{"formula": "alpha-Al2O3", "sg": "R-3c", "case": "Be on Al's site, charge +2, spin 3/2, about C3 symmetry, nucleus: O with 4 Al at 1.87 to 2.03 Å, 2.47 Å from the atom with the most spin, mean of 3 alike", "xc": "HSE", "PAW-sphere p spin population of the atom [electrons]": 0.125}
{"formula": "bilayer of GaSe-type GaInS2 (S-In-Ga-S from the bottom) on SnS2 in AbC CbbC stacking", "case": "site order bottom to top, uppercase = anion, coherently strained layers", "xc": "HSE06-D3(BJ) on r²SCAN+rVV10 geometries", "remark": "not checked against measurements", "electrostatic potential of the top vacuum region relative to the bottom one [mV]": 434.8}
{"formula": "amorphous indium gallium zinc oxide with an atomic ratio of In:Ga:Zn = 1:1:4", "case": "O atom (bonded to 1 In and 3 Zn; 3.65 Å from the defect) at interstitial H (charge -1; as a hydroxyl; nearest metals Zn at 2.5 Å, In at 2.6 Å, Zn at 2.9 Å, In at 2.9 Å and Zn at 3.4 Å)", "xc": "LAK on r²SCAN geometries", "remark": "such values missed their lab check; a learned potential made the glass; metals trap two of the electrons, and in HSE06 such forms are almost never as stable as charge +1; includes a lasting rearrangement of the glass", "electric quadrupole coupling constant C_Q of the O-17 nucleus [MHz]": 1.21}
{"formula": "aniline adsorbed on bare β-Si3N4(10-10)", "case": "coverage 0.76 per nm², intact", "xc": "r²SCAN+rVV10", "remark": "at best metastable, as a reacted form is lower in r2SCAN+rVV10; a bond of the surface opens", "deformation energy of the surface [eV]": 0.63, "deformation energy of the adsorbate [eV]": 0.14, "adsorbate-surface interaction energy relative to the deformed fragments [eV]": -3.37, "non-local van der Waals contribution to the adsorption energy [eV]": -0.47}